Simulation summary

Crystal  Symmetry  System  Theory  Average volume per atom [Å3/atom]
Cs2PbGeI6  P4/mmm  -  PBE  48.3
rhombohedral V4TaHf  R-3m  (11-20)-plane biaxial strain: -3%  PET-MAD-S 1.6 (machine-learned potential)  15.2
W3GeSi5  Fmm2  -1% uniaxial strain along [001]  r²SCAN  13.6
hexagonal CuMgO2  P-6m2  P3m1 configuration, 50% heteroatomic pairs  LDA  10.5
trigonal Co2Ru  P-3m1  -  SevenNet-l3i5 (machine-learned potential)  12.1
trigonal ZnGeNAs  P3m1  at p = 5 GPa  PBE+D3  16.0
orthorhombic NbTiO4  Cmmm  -  PET-OMat-S (machine-learned potential)  11.5
rhombohedral PbSi7  R3m  -  GFN1-xTB (tight binding)  24.1